## bcc Fe (Im-3m), (111) surface, 7.3 Å film
DFT (PBE) results
E_vac − EF: 3.88 eV
experimental value: work function = 4.81 eV (bcc, single crystal, (111) face, photoemission)